DFT results

According to r²SCAN on r²SCAN+rVV10 geometries, the adsorbed product of the step O-H* + HfCl4 → O-HfCl3* + HCl on silanol-terminated α-quartz SiO2(0001) slab (geminal SiOH: 9.7 nm⁻²) (surface coverage 0.70 nm⁻²) (remark: the product may have lower forms) has an adsorbate-induced vacuum level shift relative to the adsorbate-free surface of 0.33 eV.
According to r²SCAN on r²SCAN+rVV10 geometries, intact adsorbed CH3F on am-Al2O3 with a surface OH concentration of 7.2 per nm² (surface coverage 0.90 nm⁻²) (remark: one small patch, and a learned potential made the glass; the surface is metastable, as it has a lower form) has an adsorbate-induced vacuum level shift relative to the adsorbate-free surface of -0.51 eV.
At the r²SCAN on r²SCAN+rVV10 geometries level, the adsorbed product of the step O-H* + SiMe3(NMe2) → O-SiMe3* + HNMe2 on hydroxylated monoclinic HfO2(001), with 7.6 bridging OH per nm² (coverage 0.95 per nm²) (remark: the product may have lower forms) shows an adsorbate-induced vacuum level shift relative to the adsorbate-free surface of -0.17 eV.
According to r²SCAN on r²SCAN+rVV10 geometries, reacted AlMeCl2 (split into AlCl2 (on Si) and CH3 (on Si)) on bare Si(100) slab with p(2×2) dimer buckling (surface coverage 0.85 nm⁻²) (remark: other products may be lower) has an adsorbate-induced vacuum level shift relative to the adsorbate-free surface of -0.14 eV.
At the r²SCAN on r²SCAN+rVV10 geometries level, reacted NF3 (split into NO (with O from the slab, on O), F (on In and Zn) and 2 × F (on Ga)) on bare amorphous InGaZnO4 (coverage 0.86 per nm²) (remark: one small patch, and a learned potential made the glass; other products may be lower) shows an adsorbate-induced vacuum level shift relative to the adsorbate-free surface of -0.11 eV.